triclinic KGeTaS5 in P-1, No. 2, Mo_Ta, 1 out of 6 by SevenNet-0 (machine-learned potential) → substitution energy 1.55 eV
monoclinic InZnCsP2 in C2/m, No. 12, (010) surface plane, 6.2 Å thick layer by GGA-PBEsol → electron affinity 3.71 eV
trigonal Fe2TiSr3O9 in P-3m1, No. 164, Vac_O⁰ (next to 1 Fe and 1 Ti), pure-element reservoirs, 45-atom supercell by r²SCAN → formation energy 1.75 eV
BaRh2In, (10-10) film, about 12 Å thick (on the ordered crystal's own axes), with Ir for the outermost Rh by GGA-PBEsol → density of states within about 0.2 eV of the Fermi level 0.764 states/eV per atom